Calculated properties

r2SCAN+rVV10//rev-vdW-DF2 gives the reaction HBr* → Br* + H* on Mo(321) precovered with 7.2 Br per nm² (1.11 nm² cell) (remark: the same calculation in rev-vdW-DF2 missed its lab check on clean surfaces' barriers; any barrier to entering the layer is left out; the saddle is mainly another motion than the bond's breaking) a transition-state energy relative to the gas-phase reactant of -0.26 eV.